First-principles data

[r2SCAN+D3(BJ)-ATM] HfPtSi(0 0 1) slab (space group Pnma), film thickness 11.2 Å: WF = 4.13 eV
[MACE-MPA-0 (machine-learned potential)] Al₂GaInO₆ (space group Cm): arithmetic mean of the Voigt and Reuss shear moduli = 65.29 GPa, polycrystalline Young's modulus (Hill) = 171.3 GPa, maximum zone-centre phonon frequency ω_max of the modelled cell = 717.8 cm^-1, νH = 0.312, polycrystalline P-wave velocity = 6.926 km/s, aggregate shear-wave velocity VS = 3.622 km/s
[PBEsol] zinc-blende InSb (space group F-43m), (110) surface, 13.8 Å film: calculated minimum vertical band gap = 0.503 eV; vs experiment: bulk InSb (sphalerite, F-43m): band gap 0.18 eV (at Γ)
[PET-OMat-S (machine-learned potential)] PtNiZn2 (space group Pmmm): lowest optical phonon frequency at Γ (imaginary shown as negative) = 111.0 cm^-1